Computed values

Within hybrid DFT (HSE06), an In2Au3Pd(001) slab (space group C2/m, No. 12) (8.9 Å film) is found to have a calculated electronic band gap of 0.00 eV.
an Au2NiMg4(10-10) slab (space group R-3m, No. 166) (3.9 Å film) was studied in hybrid DFT (HSE06), where its calculated electronic band gap equals 0.00 eV.
a HgCd4S4Se(010) slab (space group Imm2, No. 44) (4.2 Å film) was studied in hybrid DFT (HSE06), where its calculated electronic band gap equals 2.51 eV.
Within hybrid DFT (HSE06), an Al3PtCo2(110) slab (space group P4/mmm, No. 123) (7.9 Å film) is found to have a calculated electronic band gap of 0.00 eV.
A (010) film of RhCu5 (about 7 Å thick) was studied in HSE12s, where its calculated electronic band gap equals 0.00 eV.
Within r2SCAN+SOC, a PtSeTe(11-20) slab (space group P3m1, No. 156) (7.9 Å film) is found to have a calculated electronic band gap of 0.00 eV.
Within hybrid DFT (HSE06), a (101) film of Bi2Ti (about 9 Å thick, with Sb for the outermost Bi) is found to have a calculated electronic band gap of 0.00 eV.
an In5Cu(100) slab (space group I4/mcm, No. 140) (7.0 Å film) was studied in hybrid DFT (HSE06), where its calculated electronic band gap equals 0.00 eV.